compound, symmetry, case, theory, remark, barrier to splitting gaseous NH3 in RPBE [eV], barrier to splitting adsorbed NH3 in RPBE [eV], transition-state energy for splitting NH3 in RPBE [eV]
ThGeO, Cmcm, (021) surface, RPBE, "on (021), N next to Th, H to Ge and Th", 0.31, 1.00, 0.31
Hf5TiC6, C2/m, (131) facet, RPBE, "on (131), N next to Hf, H to C and Hf", 0.35, 0.93, 0.35